formula	symmetry	case	functional	remark	result	measured
AuCu3-type LaSn₃	-	V(La)⁰ center, 32-atom supercell	DFT (PBEsol)	-	D(E) averaged from about 0.4 eV below to about 0.4 eV above EF 0.540 states/eV per atom	-
CaZn₂GaSi	I4̄m2	Pb(Ga) center, 1 of 5 replaced	DFT (PBEsol)	-	D(E) averaged from about 0.4 eV below to about 0.4 eV above EF 0.261 states/eV per atom	-
CsH₂AsO₄	Fdd2	-	DFT (PBEsol)	-	conduction-band effective mass 0.53 m₀	-
VRu2Ga	Fm-3m	neutral Ru-on-Ga antisite, 32-atom cell	SOGGA	-	D(E) averaged from about 0.4 eV below to about 0.4 eV above EF 0.434 states/eV per atom	-
NbSn2S6	-	neutral Nb vacancy in a sheet, 36-atom cell	r2SCAN+D3(BJ)-ATM	-	electron work function 6.64 eV	-
MnAlSi	I4mm	-	SevenNet-0 (machine-learned potential)	-	arithmetic mean of the Voigt and Reuss shear moduli 54.57 GPa; modulus of elasticity (Hill average) 146.9 GPa; elastic stiffness constant C11 181.1 GPa; elastic stiffness constant C12 150.2 GPa; elastic stiffness constant C13 125.4 GPa; elastic stiffness constant C33 288.3 GPa	-
LaAuO₃	P2₁/m	-	hybrid DFT (HSE06)	-	calculated energy gap 3.40 eV	-
CaPt4Si2	P42/mnm	neutral Pt vacancy, 28-atom cell, from the pure elements	OFR2	doubtful: it includes the strain energy of another functional's geometry	formation enthalpy 1.62 eV	-
K₄CdCl₆	R3̄c	V(K)⁰ center (8-fold site), 44-atom supercell	DD-RSH-CAM	-	net spin magnetization integrated over the cell 1 μB; maximum atom-resolved spin moment 0.131 μB	-
Hf₅S₃Se₅Te₂	P3m1	Seᵢ⁰ center, 45-atom supercell, elemental reference states	OFR2	doubtful: it includes the strain energy of another functional's geometry	formation enthalpy 1.50 eV	-
In₂AlN₃	Cm	V(In)⁰ center (site 3 of 4), 36-atom supercell, elemental reference states	SevenNet-0 (machine-learned potential)	-	formation enthalpy 5.39 eV	-
CsBiSTe (112̄0)	R3m	8.7 Å thick layer	hybrid DFT (HSE06)	-	electron affinity (EA) 2.10 eV	-
Ga₂Al₅As₄Sb₃	R3m	V(Sb)⁰ center (site 3 of 3), 42-atom supercell, elemental reference states	DFT (PBEsol)	doubtful: it relaxed to a cell whose proportions differ from the given one's by over 8%	formation enthalpy 2.57 eV	-
HfSiO4	I41/amd	Ag substituting for Hf, 1 in 6	DFT (PBEsol)	doubtful: the moment doesn't fit the electron count, so bands are partly filled on this k-mesh	calculated largest Eg near the Fermi energy 4.071 eV; calculated occupied-unoccupied gap 0.000 eV	undoped HfSiO4 (amorphous): band gap = 6.0 eV
CdZnS2	P3m1	neutral Zn vacancy (site 1 of 3), 36-atom cell	DFT-LDA	doubtful: the moment doesn't fit the electron count, so bands are partly filled on this k-mesh	net spin magnetization integrated over the cell 0.826 μB; maximum atom-resolved spin moment 0.085 μB	-
GaCl	C2/m	-	DFT-LDA	-	conduction-band effective mass 0.52 m₀	-